r2SCAN gives Ag3GaLa2O6 [C2/m] (remark: doubtful: the cell and its end members may not have kept one structure) a mixing energy relative to AgGaO2 and AgLaO2 in the R-3m structure of 98.83 meV atom⁻¹.